## BaMnSn2 (I4/mmm, No. 139)
DFT-PBE results
density of states within about 0.2 eV of the Fermi level: 0.816 states/eV per atom
largest spin moment on one atom: 3.474 μB

## Ag2Cu3NiSn2 (Pm, No. 6), +3% uniaxial strain along [001], other dimensions held
DFT-PBEsol results
mean distance to the nearest neighbour: 2.653 Å
shortest distance from Ag to its first shell of neighbours: 2.659 Å
longest distance from Ag to its first shell of neighbours: 3.183 Å